Calculations on neutral B_{i} in SnCu4Ba2Sb3 (No. 115) (periodic cell with 30 atoms) with HSE06 yield a density of states within about 0.4 eV of the Fermi level of 0.266 states/eV per atom.
With HISS, we obtain for the (010) surface of PbS2 (Pnnm) (10.5 Å film) an ionization potential of 4.81 eV.
With WC, we obtain for NiCo2RhRu (No. 8) a density of states within about 0.4 eV of the Fermi level of 1.514 states/eV per atom, a spin polarisation near the Fermi level of -13.79 % and a largest spin moment on one atom of 1.400 μB.
Calculations on Al3GaIn3N7 (No. 8) with r²SCAN+D3(BJ) yield a calculated widest gap near the Fermi level of 1.378 eV and a calculated gap between filled and empty levels of 1.378 eV.
Calculations on neutral Va_{Ni} in NiFe2Mn (No. 139) (periodic cell with 36 atoms) with PBEsol (remark: doubtful) yield a density of states within about 0.4 eV of the Fermi level of 1.140 states/eV per atom, a spin polarisation near the Fermi level of -2.69 %, a net spin moment of the cell of 30.2 μB and a largest spin moment on one atom of 2.253 μB.
Calculations on the (110) face of SnZrO4 (No. 15) (film 9.2 angstroms in thickness) with PBEsol yield an electron affinity of 3.41 eV.
With PET-OMat-S (machine-learned potential), we obtain for CoRh2Mo (No. 139) an elastic constant C44 of 156.4 GPa, a Poisson's ratio (Hill average) of 0.263, a longitudinal speed of sound in a polycrystal of 5.910 km/s, a transverse speed of sound in a polycrystal of 3.353 km/s and an elastic Debye temperature of 464.5 K.
Calculations on Al_{V} in 1T-vanadium disulfide (Al doping level: 11.1%) with r²SCAN+D3(BJ) yield a density of states within about 0.4 eV of the Fermi level of 0.444 states/eV per atom, a spin polarisation near the Fermi level of 68.35 %, a net spin moment of the cell of 7.154 μB and a largest spin moment on one atom of 1.181 μB.
With r2SCAN, we obtain for the (11-20) face of Ni2CoWSi5 (No. 156) (film 7.5 angstroms in thickness) a surface energy of 1.99 J/m².
With r2SCAN, we obtain for Bi_{Mo} (site 3 of 3) in CrMo7N8 (No. 156) (1 out of 14) a density of states within about 0.4 eV of the Fermi level of 0.377 states/eV per atom, a spin polarisation near the Fermi level of -17.23 %, a net spin moment of the cell of 4.18 μB and a largest spin moment on one atom of 2.155 μB.
With PBEsol, we obtain for neutral Va_{Si} in Au2NpSi2 (No. 139) (periodic cell with 25 atoms) a density of states within about 0.4 eV of the Fermi level of 1.531 states/eV per atom, a spin polarisation near the Fermi level of 77.40 %, a net spin moment of the cell of 19.18 μB and a largest spin moment on one atom of 3.675 μB.
Calculations on the (110) surface of W4Mo5 (I4/mmm) (13.3 Å film) with HSE06 yield a calculated band gap of 0.00 eV.
Calculations on NiHfSb (No. 51) with rVV10 (remark: doubtful: the average over energy may be far from the value at the Fermi level itself, and can even change the other way) yield a density of states within about 0.4 eV of the Fermi level of 0.636 states/eV per atom.
Calculations on RbHI2 (No. 140) with PBEsol yield a volume of 36.6 Å³ per atom.
With HSE06, we obtain for the (010) face of NiHfP (No. 62) (film 7.3 angstroms in thickness) a work function of 4.05 eV.
Calculations on neutral Va_{Al} in AlNiTi2 (No. 139) (periodic cell with 32 atoms) with r2SCAN yield a mean outward shift of the defect site's first shell of neighbours of -0.065 Å and a largest shift of a host atom of 0.068 Å.
Calculations on the (110) face of Al2PAs (No. 122) (film 5.9 angstroms in thickness) with HISS (remark: doubtful: it includes the strain energy of another functional's geometry) yield a surface energy of 1.05 J/m².
Calculations on zirconium(IV) sulfide (No. 166) with r²SCAN+D3(BJ) yield a volume of 23.3 Å³ per atom.
With r²SCAN+rVV10+SOC, we obtain for neutral H_{i} in WTa2Zr2C5 (No. 12) (periodic cell with 30 atoms) a density of states within about 0.4 eV of the Fermi level of 0.251 states/eV per atom.
Calculations on HfNb3Ag4Ge8 (I4mm) with HSE06 yield a density of states within about 0.4 eV of the Fermi level of 0.242 states/eV per atom.
Calculations on BiSnAu (No. 216) with PET-OMAD-S (machine-learned potential) (remark: without LO-TO splitting) yield a highest zone-center phonon frequency of 89 cm⁻¹.
With HSE06, we obtain for the (11-20) face of PdCsO6I (No. 149) (film 10.3 angstroms in thickness) a calculated smallest direct gap of 2.129 eV.
Calculations on the (110) face of Ag4Sc (No. 87) (film 9.2 angstroms in thickness) with r²SCAN+SOC yield a work function of 4.15 eV.
Calculations on AlGa3Si2O10 (Cm) with r2SCAN (remark: doubtful: two programs disagree under PBEsol) yield a hole mass (harmonic mean over directions) of 2.018 m_e.